We ran HSE06 ΔSCF on r2SCAN+rVV10 geometries on an N atom (bonded to 2 C and Ga; accepting an H bond from O; one of 2 alike) of intact adsorbed Ga(NMe2)3 on hydroxylated α-cristobalite SiO2(101) (single silanols, 4.9 OH/nm²) (surface concentration Γ = 0.61 nm⁻²) (remark: not checked against measurements; at best metastable, as a reacted form is lower) and found that its core-level N 1s binding-energy shift (relative to N bonded to 2 C and Ga in gaseous Ga(NMe2)3) is 0.53 eV. We ran PBEsol ΔSCF on r2SCAN geometries on a B atom occupying a Si lattice site complexed with a N vacancy in β-Si3N4 (charge +2, on the N site with 3 Si at 1.73 Å, atom: N with 1 B at 1.47 Å and 2 Si at 1.76 Å, 1.5 Å from the defect) (remark: such values missed their lab check) and found that its N 1s core-level shift relative to the same site in the perfect crystal is 1.07 eV and its ΔEB(N 1s) relative to the perfect-crystal N site average is 1.17 eV.